First-principles data

Q: What does ωB97M-V//r²SCAN+rVV10 give for the reaction Mg* + 2 HCl(g) + 2 THF(g) → Mg vacancy holding 2 H + MgCl2(THF)2(g) at a top Mg atom (originally bonded to 5 O) on MgO(100) at zero adsorbate coverage (lateral cell area of 1.41 nm²) (remark: not checked against measurements)?
A: The overall reaction energy per atom removed is -1.39 eV.

Q: What does RPBE at r²SCAN's lattice give for Si on Ga's site next to Si on Ga's site in zinc-blende GaP in F-43m (charge 0, Cs symmetry, local vibrational mode: the highest of 6, shared by the defect's Si and Si) (remark: the structure may be metastable in r2SCAN)?
A: The harmonic wavenumber (64-site cell, one k-point) is 514 cm-1.

Task: estimate the ωB97M-V//ωB97X-D3(BJ) result for the breakup of the free negative ion WF₅(NiPr₂)⁻ into WF₄(NiPr₂)⁻ and F fragments (remark: not checked against measurements).
Answer: dissociation energy at 0 K 5.47 eV

Q: What does r²SCAN+rVV10 give for CF2 adsorbed on bare monoclinic ZrO2(001) (coverage 0.93 per nm², intact) (remark: the surface is metastable, as it has a lower form; at best metastable, as a reacted form is lower in r2SCAN+rVV10; a bond of the surface opens)?
A: The shortest bond from adsorbate F to surface Zr is 2.47 Å, the shortest bond from adsorbate C to surface Zr is 2.23 Å, the shortest bond from adsorbate C to surface O is 1.41 Å and the largest change in C-F bond length on adsorption is 0.120 Å.

Task: estimate the DFT-HSE06 result for O-site C with added H close to the a-Al₂O₃/a-InGaZn₄O₇ interface (at a depth of 0.3 Å in amorphous Al₂O₃ from interface 1) (remark: one site in one model; one charge is only metastable; this method missed its lab check).
Answer: transition level above valence band of amorphous InGaZn4O7 (+1/0) 3.01 eV

Task: estimate the binary-encounter-Bethe (BEB) theory on G0W0 levels//ωB97X-D3(BJ) result for gaseous GaH2(OSiMe3) (name: dihydrido(trimethylsiloxo)gallium) (remark: not checked against measurements).
Answer: electron-impact ionization rate coefficient (Maxwellian electrons, kT = 2 eV) 3.4e-16 m³/s, electron-impact ionization rate coefficient (Maxwellian electrons, kT = 3 eV) 3.2e-15 m³/s, electron-impact ionization rate coefficient (Maxwellian electrons, kT = 5 eV) 2.3e-14 m³/s and electron-impact ionization rate coefficient (Maxwellian electrons, kT = 10 eV) 1.2e-13 m³/s

Task: estimate the ωB97M-V//r²SCAN+rVV10 result for SiMe3Cl adsorbed on β-Si3N4(10-10) with 4.5 NH2 and 4.5 NH per nm² (coverage 0.76 × 10¹⁴ cm⁻², molecular state) (remark: not checked against measurements).
Answer: adsorption energy (negative if bound) -0.68 eV

Q: What does r²SCAN+rVV10 give for a bilayer of GaSe-type GaInS2 (S-Ga-In-S from the bottom) in AbbA AbbA stacking (bottom-up stacking notation, uppercase anions) (remark: not checked against measurements)?
A: The energy relative to AbbA BccB stacking is 73.25 meV per unit cell, the interlayer spacing between the facing atomic planes is 3.777 Å and the electrostatic potential step (vacuum above minus below) is -765.7 mV.

Task: estimate the ωB97M-V//ωB97X-D3(BJ) result for the gas-phase insertion TaH3Cp2 + GeH2 → TaH2(GeH3)Cp2 (remark: this method missed its lab check on activation energies).
Answer: activation enthalpy at 298 K (from separated reactants, singlet path) -81.1 kJ/mol

Task: estimate the RPBE on r²SCAN geometries result for dissolved Ir in ScAl in No. 221 (chemical potentials bounded by the elemental phases or spontaneous vacancy formation, competing compounds not considered) (remark: the same calculation in r2SCAN missed its lab check; may not be converged with the cell's size; this route is in doubt).
Answer: equilibrium activation energy of diffusion by Sc vacancies, from its most stable site (Sc-rich) 3.82 eV and equilibrium activation energy of diffusion by Sc vacancies, from its most stable site (Al-rich) 1.23 eV

Q: What does rev-vdW-DF2 give for an ordered monolayer of the amine C10H6F17N (R-NH2 → RNH2*, R = 1H,1H,2H,2H-perfluorodecyl) on bare Pd(111) (3.05 molecules per nm², 1 per cell) (remark: this kind of calculation missed its lab check; r2SCAN+rVV10's magnetism here may be an artefact; such changes were mostly too negative)?
A: The change in work function on coating is -1.00 eV.

Q: What does r²SCAN+rVV10 give for TiO₂ (anatase, 16 f.u.) with Er on 1 of the Ti sites and 1 H in interstitial positions (lowest-energy configuration found, zero stress, space group Pm) (remark: not checked against measurements)?
A: The mean bond length of Ti is 1.945 Å, the shortest bond of Ti is 1.841 Å, the effective coordination number of Ti is 5.8, the largest displacement of Ti from its ideal site is 0.16 Å, the mean bond length of Er is 2.157 Å and the shortest bond of Er is 2.100 Å.

Task: estimate the DFT-PBEsol result for a 4-atom rhenium cluster supported on hydroxylated α-Al₂O₃(0001) bearing 15.3 bridging OH per square nanometre (unreacted adsorbed state) (remark: the same calculation in r2SCAN+rVV10 missed its lab check; the flat form isn't level).
Answer: energy of the heaped or upright form less the flat-lying form -0.18 eV

Q: What does DFT-r2SCAN give for an O atom (bonded to 1 In and 3 Zn; 2.78 Å from the defect) at an O vacancy holding two H (charge 0; as two H on metals; the missing O was bonded to 2 In and 2 Zn; nearest metals Zn at 1.8 Å, In at 2.2 Å, In at 2.4 Å, Zn at 2.6 Å and Ga at 3.3 Å) in In-Ga-Zn oxide (amorphous, 1:1:2 metal atomic ratio) (remark: not checked against measurements; a learned potential made the glass; with the core hole its sign may differ)?
A: The initial-state O 1s binding-energy shift (relative to its element's mean in the defect-free film) is 0.09 eV and the initial-state O 1s binding-energy shift (relative to the same atom without the defect) is -0.08 eV.

Q: What does DFT-r2SCAN give for an O atom (bonded to 3 In and 1 Zn; 3.16 Å from the defect) at an O vacancy with one H 3.6 Å away (charge -1; as H on metal; the missing O was bonded to 3 In and 1 Ga; the metals nearest to the vacant site are Zn at 1.5 Å, Ga at 1.6 Å, In at 2.5 Å, Zn at 2.8 Å and Zn at 3.5 Å) in In-Ga-Zn oxide (amorphous, 3:1:2 metal atomic ratio) (remark: such values missed their lab check; a learned potential made the glass; it may ionize in a larger cell; metals trap two of the electrons, and in HSE06 such forms are almost never as stable as charge +1)?
A: The quadrupole coupling C_Q of ¹⁷O is -2.05 MHz and the field-gradient asymmetry η is 0.72.

Q: What does RPBE give for Si migration along the Σ9 (221)[11̄0] symmetrical tilt grain boundary in fcc Ir (remark: the same calculation in r2SCAN missed its lab check)?
A: The migration barrier of the pair of substitutional Si and a vacancy on Ir sites (along [1-10]) is 1.24 eV, the migration barrier of the pair of substitutional Si and a vacancy on Ir sites (along [11-4]) is 1.54 eV, the migration barrier of the Si interstitial or interstitialcy (along [1-10]) is 0.88 eV and the migration barrier of the Si interstitial or interstitialcy (along [11-4]) is 3.64 eV.

Q: What does DFT-r2SCAN give for the (Nb_Hf–Zr_Hf) defect complex in monoclinic HfO₂ (net charge +1 e)?
A: The Bader charge of O (one atom 1.2 Å from the defect's centre) is -1.22 e, the Bader charge of O (one atom 1.4 Å from the defect's centre) is -1.32 e, the Bader charge of O (one atom 2.5 Å from the defect's centre) is -1.29 e, the Bader charge of O (one atom 2.6 Å from the defect's centre) is -1.31 e, the Bader charge of O (mean over 2 atoms 2.8 Å from the defect's centre) is -1.33 e and the Bader charge of O (one atom 3.0 Å from the defect's centre, the lower in value of 2 sorts there) is -1.29 e.

Task: estimate the r²SCAN with HSE06 band edges result for Bi_Si in ZrSiO₄ in No. 141 (remark: such peaks were too low in GaN; this method missed its lab check on levels).
Answer: emission peak if radiative (electron capture at charge 0) 2.67 eV

Q: What does r²SCAN on r²SCAN+rVV10 geometries give for a vacuum-separated Hf₀.₅Zr₀.₅O₂ (001) slab containing 6 cation layers and constructed from the monoclinic structure (space group P21/c) (Hf and Zr in alternate planes, 2×1 cell, bare, doped with 2 Lu for Hf and 1 O vacancy per 53 Å² cell, dopants in the middle layers) (remark: not checked against measurements; its sign can depend on which middle layer the dopants took)?
A: The change on doping in the vacuum-level step (face with the higher vacuum level before doping minus face with the lower vacuum level before doping) is 0.16 eV.

Task: estimate the LAK on r²SCAN geometries result for a Zn atom (bonded to 4 O and 1 H; to 4 O without the defect; 1.89 Å from the defect) at an O vacancy holding one H (charge -1; as H on metal; the missing O was bonded to 2 Ga and 2 Zn; nearest metals Ga at 1.6 Å, Zn at 1.7 Å, Zn at 2.0 Å, Ga at 2.5 Å and Zn at 3.4 Å) in amorphous InGaZnO₄ quenched at 3 K/ps (remark: such values missed their lab check; a learned potential made the glass; it may ionize in a larger cell; metals trap two of the electrons, and in HSE06 such forms are almost never as stable as charge +1).
Answer: quadrupole coupling C_Q of ⁶⁷Zn -15.6 MHz

Q: What does optB88-vdW//rev-vdW-DF2 give for Cu(CF3C(O)CC(CF3)O) adsorbed on Al/Cu-terminated θ-CuAl2(101) (remark: the same calculation in rev-vdW-DF2 missed its lab check)?
A: The formation energy (against Cu(s), H2O(g), CH4(g), HF(g) and H2(g)) is 8.03 eV.

Task: estimate the RPBE on r²SCAN geometries result for Sc_Ti in TiSi₂ in No. 70 (chemical potentials bounded by the elemental phases or spontaneous vacancy formation, competing compounds not considered) (remark: not checked against measurements).
Answer: solution energy (Ti-rich, Sc from bulk Sc) 0.80 eV and solution energy (Si-rich, Sc from bulk Sc) -0.75 eV

Task: estimate the DFT-PBEsol result for polar orthorhombic (Pca21) Hf0.5Zr0.5O2 with Ba on 6.25% of the cation sites and compensating vacancies on 3.12% of the O sites ((001) film at 0% biaxial strain, one quasi-random Hf15Zr15Ba2O62 cell, lowest unconstrained path found for polarization reversal in 32 formula units) (remark: not checked against measurements).
Answer: switching barrier 25.9 meV per formula unit

Task: estimate the HSE06 on r²SCAN geometries result for a Zn atom (bonded to 5 O; 3.18 Å from the defect) at an O vacancy (charge +2; the missing O was bonded to 3 In and 1 Zn; nearest metals Zn at 1.3 Å, In at 2.3 Å, In at 2.4 Å, In at 2.9 Å and Zn at 3.2 Å) in indium zinc oxide (amorphous, 5 In per 1 Zn) (remark: such values missed their lab check; a learned potential made the glass; includes a lasting rearrangement of the glass).
Answer: quadrupole coupling C_Q of ⁶⁷Zn 13.3 MHz